Simulation summary

Compound	Space group	Case	Method	Mean NN distance [angstrom]	Mean distance between the tantalum site and the 6 closest atoms [angstrom]
hexagonal tantalum monophosphide	P-6m2	on the lattice of MoP	DFT-PBE	2.460	2.460